{"compound": "Cd3S2Se", "space_group": "Cmc2_1", "method": "MS2", "remark": "doubtful: it includes the strain energy of another functional's geometry", "energy of formation [eV per atom]": -0.60}
{"compound": "ClCs2F", "space_group": "R-3m", "method": "PBEsol", "energy of formation [eV per atom]": -2.32}
{"compound": "NiO4Pt", "space_group": "C2/m", "method": "r2SCAN+D3(BJ)", "energy of formation [eV per atom]": -0.70}
{"compound": "CoNi2Ru3", "space_group": "Pmmm", "method": "PBEsol", "energy of formation [eV per atom]": 0.16}
{"compound": "Zr3Al", "space_group": "Pmmn", "method": "TM", "remark": "doubtful: it includes the strain energy of another functional's geometry", "energy of formation [eV per atom]": -0.26}
{"compound": "Cs3RbCu2As2", "space_group": "Pm", "method": "r2SCAN", "energy of formation [eV per atom]": -0.43}
{"compound": "AgBr4CsCuLi", "space_group": "C2", "method": "BLYP", "energy of formation [eV per atom]": -1.28}
{"compound": "AgGa2Pd2Y", "space_group": "P-3m1", "method": "optB88-vdW", "energy of formation [eV per atom]": -0.64}
{"compound": "Al3Co3Li3NbV2", "space_group": "Imm2", "method": "PBEsol", "energy of formation [eV per atom]": -0.29}
{"compound": "V4CrMo5", "space_group": "Amm2", "method": "r2SCAN+rVV10", "energy of formation [eV per atom]": -0.08}
{"compound": "Na2PbSb2", "space_group": "Ibam", "method": "r2SCAN+SOC", "remark": "doubtful: it includes the strain energy of another functional's geometry", "energy of formation [eV per atom]": -0.23}
{"compound": "Ag2GeHgSe3Te", "space_group": "Cm", "method": "PBEsol", "energy of formation [eV per atom]": -0.14}